{"compound": "WMo2Al8", "space_group": "C2/m, no. 12", "system": "Ga substituting for Al (Ga_Al) (next to 8 Al, 3 Mo and 1 W), 1 in every 24 substituted", "method": "PBEsol", "ΔE_sub [eV]": 0.2}
{"compound": "h-BN", "system": "Fe substituting for B (Fe_B), 1 in every 24 substituted", "method": "r2SCAN+rVV10", "lattice parameter a [Å]": 2.516, "c lattice constant [Å]": 6.631, "⟨d⟩ from the doped site to its 3 NNs [Å]": 1.838, "volume change per atom [%]": 2.856}
{"compound": "L12 Fe3Al", "method": "PBEsol", "electronic DOS in a window of about ±0.4 eV centered on the Fermi energy [states/eV per atom]": 0.743, "spin polarisation in the vicinity of the Fermi level [%]": -21.78, "maximum site-projected spin moment [μ_B]": 2.269, "experimental value": "Fe3Al (D03, Fm-3m): ordered moment = 1.46 μB (for Fe, 298 K, A site, neutron diffraction)"}
{"compound": "ordered Sc0.5Al0.5N", "system": "thin film exposing the (001) face, t_film ≈ 8 Å, surface ∥ parent {100}_cubic, outermost Sc → Ga", "method": "PBEsol", "ionization potential (IP) [eV]": 4.9}